Computed values

Au2Ag3Pd3In2 in Pm (Pm order with 58% unlike pairs) was studied in DFT-PBE (remark: doubtful: it includes the strain energy of another functional's geometry), where its energy relative to the Pm ordering with 67% unlike pairs equals 6.863 meV/atom.